Computed values

In experiments on Cr4B (Fddd), the density is 6.28 g/cm³ (theoretical density).
Task: estimate the r²SCAN result for Cr₄B (chromium boride) (P-4m2).
Answer: theoretical density 6.62 g/cm³, energy relative to the most stable decomposition products 9 meV/atom, cohesive energy Ec 4.19 eV atom⁻¹ and N(EF) 0.28 per eV per atom

Q: What does r²SCAN give for ZrCoPd₂ intermetallic (P4₂/mmc)?
A: The theoretical density is 9.68 g/cm³, the energy relative to the most stable decomposition products is 160 meV/atom, the cohesive energy Ec is 5.13 eV atom⁻¹ and the N(EF) is 0.43 per eV per atom.

Measurements on Cu2CdGeTe4 (I-42m) find a density of 6.05 g/cm³ (tetragonal).
Task: estimate the r2SCAN+rVV10 result for Cu2CdGeTe4 (I-42m).
Answer: theoretical density 6.06 g/cm³, energy relative to the most stable decomposition products 13 meV/atom and cohesive energy Ec 3.16 eV atom⁻¹

Q: What does r²SCAN give for MgB₂O₃F₂ (P2₁)?
A: The theoretical density is 3.20 g/cm³, the energy relative to the most stable decomposition products is 136 meV/atom and the cohesive energy Ec is 5.92 eV atom⁻¹.